Computed values

Molybdenum substituting for silicon in 3C-SiC (F-43m) (spin-polarized, total moment 1 μB at charge state +1 and 2 μB at charge state 0) was studied in DD-r2SCAN (remark: such values missed their lab check), where its Franck–Condon relaxation energy in charge state +1 after a vertical transition from charge state 0 equals 0.33 eV, its Huang–Rhys factor in charge state +1, starting from the geometry of charge state 0 equals 3.9, its 1D effective phonon energy ħΩ, charge +1, +1/0 CCD equals 78 meV, its Franck–Condon relaxation energy in charge state 0 after a vertical transition from charge state +1 equals 0.33 eV, its Huang–Rhys factor in charge state 0, starting from the geometry of charge state +1 equals 3.9 and its 1D effective phonon energy ħΩ, charge 0, +1/0 CCD equals 78 meV. Bismuth on a lattice site next to carbon on a lattice site in Ge (spin-polarized, total moment 0 μB at charge state +1 and 1 μB at charge state 0) was studied in HSE06 (remark: from an extrapolated curve; such values missed their lab check), where its Franck–Condon relaxation energy in charge state 0 after a vertical transition from charge state +1 equals 0.17 eV and its Huang–Rhys factor in charge state 0, starting from the geometry of charge state +1 equals 14. Tin substituting for yttrium in bixbyite Y2O3 (Y sublattice position coordinated by 6 O atoms, mean separation 2.28 Å, total spin magnetization 0 μB (charge state +1), 1 μB (charge state 0)) was studied in HSE06 (remark: one charge is never the lowest (negative U); such values missed their lab check), where its Franck–Condon relaxation energy in charge state +1 after a vertical transition from charge state 0 equals 1.57 eV, its Huang–Rhys factor in charge state +1, starting from the geometry of charge state 0 equals 27, its 1D effective phonon energy ħΩ, charge +1, +1/0 CCD equals 56 meV and its 1D effective phonon energy ħΩ, charge 0, +1/0 CCD equals 44 meV. Carbon substituting for silicon next to hafnium substituting for silicon in beta-Si3N4 (spin-polarized, total moment 0 μB at charge state 0 and 1 μB at charge state -1) was studied in HSE06 (remark: such values missed their lab check), where its Franck–Condon relaxation energy in charge state 0 after a vertical transition from charge state -1 equals 1.04 eV, its Huang–Rhys factor in charge state 0, starting from the geometry of charge state -1 equals 18, its 1D effective phonon energy ħΩ, charge 0, 0/-1 CCD equals 50 meV, its Franck–Condon relaxation energy in charge state -1 after a vertical transition from charge state 0 equals 0.78 eV, its Huang–Rhys factor in charge state -1, starting from the geometry of charge state 0 equals 15 and its 1D effective phonon energy ħΩ, charge -1, 0/-1 CCD equals 44 meV. Within DD-r2SCAN, niobium substituting for aluminum in sapphire (Al2O3) (spin-polarized, total moment 2 μB at charge state 0 and 3 μB at charge state -1) (remark: such values missed their lab check) is found to have a Franck–Condon relaxation energy in charge state 0 after a vertical transition from charge state -1 of 1.16 eV, a Huang–Rhys factor in charge state 0, starting from the geometry of charge state -1 of 13, a 1D effective phonon energy ħΩ, charge 0, 0/-1 CCD of 79 meV, a Franck–Condon relaxation energy in charge state -1 after a vertical transition from charge state 0 of 1.14 eV, a Huang–Rhys factor in charge state -1, starting from the geometry of charge state 0 of 13 and a 1D effective phonon energy ħΩ, charge -1, 0/-1 CCD of 76 meV. Within DD-r2SCAN, Cr on Ti's site in tetragonal SrTiO3 (I4/mcm) (net spin 1 μB at charge +1 and 2 μB at charge 0) (remark: depends on the cell's size; may include a distortion of the host itself; such values missed their lab check) is found to have a Franck–Condon relaxation energy in charge state +1 after a vertical transition from charge state 0 of 1.06 eV, a Huang–Rhys factor in charge state +1, starting from the geometry of charge state 0 of 26, a 1D effective phonon energy ħΩ, charge +1, +1/0 CCD of 33 meV, a Franck–Condon relaxation energy in charge state 0 after a vertical transition from charge state +1 of 1.23 eV, a Huang–Rhys factor in charge state 0, starting from the geometry of charge state +1 of 32 and a 1D effective phonon energy ħΩ, charge 0, +1/0 CCD of 32 meV. Within HISS, germanium substituting for gallium next to a nitrogen vacancy in gallium nitride GaN (total spin moment of 0 μB in the +2 charge state and 1 μB in the +1 charge state, with a metastable structure in the +1 charge state) (remark: the pair isn't bound at some charges; such values missed their lab check) is found to have a Franck–Condon relaxation energy in charge state +2 after a vertical transition from charge state +1 of 0.84 eV, a Huang–Rhys factor in charge state +2, starting from the geometry of charge state +1 of 36, a 1D effective phonon energy ħΩ, charge +2, +2/+1 CCD of 20 meV, a Franck–Condon relaxation energy in charge state +1 after a vertical transition from charge state +2 of 0.85 eV, a Huang–Rhys factor in charge state +1, starting from the geometry of charge state +2 of 35 and a 1D effective phonon energy ħΩ, charge +1, +2/+1 CCD of 21 meV. Gold on a lattice site next to gallium on a lattice site in Si (spin-polarized, total moment 1 μB at charge state +1 and 2 μB at charge state 0) was studied in r²SCAN (remark: the spin is unsure; such values missed their lab check), where its Franck–Condon relaxation energy in charge state +1 after a vertical transition from charge state 0 equals 0.03 eV, its Huang–Rhys factor in charge state +1, starting from the geometry of charge state 0 equals 1.7, its 1D effective phonon energy ħΩ, charge +1, +1/0 CCD equals 15 meV, its Franck–Condon relaxation energy in charge state 0 after a vertical transition from charge state +1 equals 0.04 eV, its Huang–Rhys factor in charge state 0, starting from the geometry of charge state +1 equals 2.2 and its 1D effective phonon energy ħΩ, charge 0, +1/0 CCD equals 18 meV.